[rev-vdW-DF2] an adlayer of CH2CHCH2 on Co/Si-terminated CoSi2(110), 1.21 nm² cell (remark: the surface itself rearranges; a forced packing, past saturation): work function (8.2 per nm²) = 4.06 eV, mean Bader charge per adsorbate (8.2 per nm²) = -0.77 e